Within DFT-r2SCAN, Be2GeON2 (P-4m2) is found to have a V/N of 8.4 Å3/atom.

Within DFT-r2SCAN, tetragonal RbTc₄O₈ (I4/m) is found to have a B0 of 113 GPa.